Computed values

We ran r²SCAN+rVV10 on C17H18N2O (space group P21) and found that its ΔHf is -0.1 eV per atom.

When Mg3RhSn (space group Cmcm) is calculated with r²SCAN, the Im ε_inter at ħω = 0.5 eV is 47, the Im ε_inter at ħω = 0.75 eV is 29, the Im ε_inter at ħω = 1 eV is 27, the Im ε_inter at ħω = 1.25 eV is 23, the Im ε_inter at ħω = 1.5 eV is 19 and the Im ε_inter at ħω = 2 eV is 17.

When Rb2CeP2S7 (space group C2) is calculated with r²SCAN+rVV10 shifted to the HSE06 gap, the photon energy hν at the 1 per micron onset of direct absorption is 3.97 eV, the calculated absorption onset relative to the band gap is 0.70 eV, the photon energy hν at the 10 per micron onset of direct absorption is 5.47 eV, the coefficient of direct absorption for 589 nm light is 0.00 per μm and the limiting efficiency of a 0.5-micrometre-thick solar cell based on the direct absorption spectrum is 0.5 %.

We ran r²SCAN+rVV10 on TeSe (space group P1) and found that its electron DOS effective mass is 0.22 m0, its Nc at 300 K is 2.6e+18 cm^-3, its energy separation to the next conduction band is 1.41 eV, its effective mass of holes is 0.29 m0, its m*_DOS,h is 1.5 m0 and its effective density of states in the valence band at 300 K is 4.6e+19 cm^-3.

We ran r²SCAN+U shifted to the HSE06 gap on manganese(III) orthophosphate (MnPO4) (space group C2/c) and found that its refractive index in the long-wavelength limit is 1.76, its ε_inf is 3.09, its index of refraction at 589 nm is 1.81, its Δn (long-wavelength limit) is 0.174, its Δn at 589 nm is 0.203 and its Abbe's number is 16. Experiment gives MnPO4 (purpurite, Pnma) a refractive index of 1.85 (single crystal, at 589 nm, least principal value) and a size of the birefringence of 0.07 (at 589 nm).

We ran r²SCAN+rVV10 on C5H4O3 (space group P21/c) and found that its stiffness coefficient c44 is 8.1 GPa, its stiffness coefficient c55 is 18.2 GPa, its stiffness coefficient c66 is 12.2 GPa, its stiffness coefficient c15 is 12.9 GPa, its stiffness coefficient c25 is 5.0 GPa and its stiffness coefficient c35 is 4.3 GPa.

We ran r²SCAN shifted to the HSE06 gap on NaMgIrH6 (space group P-43m) and found that its refractive index in the long-wavelength limit is 1.99, its ε_inf is 3.96, its index of refraction at 589 nm is 2.03, its Abbe's number is 34, its photon energy hν at the 1 per micron onset of direct absorption is 5.53 eV and its calculated absorption onset relative to the band gap is 0.71 eV.

When SrAu4In2Al (space group R-3m) is calculated with r²SCAN, the principal EFG component Vzz at the Sr site is -0.25 ×10²¹ V/m², the asymmetry parameter of the electric field gradient at Sr is 0.00, the magnitude of e²qQ/h at the Sr site is 1.88 MHz, the max. NQR freq. (Sr) is 0.313 MHz, the principal EFG component Vzz at the In site is 6.85 ×10²¹ V/m² and the asymmetry parameter of the electric field gradient at In is 0.00.

When GdNpCl6 (space group C2) is calculated with r²SCAN+rVV10, the largest local spin moment inside an integration sphere is 6.94 Bohr magnetons.

When Pd5Ga2Ge (space group Pbam) is calculated with r²SCAN, the bare conduction-electron plasma energy Ep is 4.37 eV, the minimum unscreened plasma energy over polarizations is 3.77 eV, the lowest volume plasmon energy Ep is 17.52 eV, the −ε1/ε2 at 633 nm is 0.20, the solar absorptance of an opaque sample is 38 % and the visible light transmission (VLT) through a 10 nm film is 30 %.

When Mg2AgN (space group Cmcm) is calculated with r²SCAN, the Ag 4d PDOS at EF (states/eV/Ag atom) is 0.028 and the N 2p PDOS at EF (states/eV/N atom) is 0.18.

We ran r²SCAN on TbRh4B4 (space group P42/nmc) and found that its g(EF) is 0.48 per eV per atom.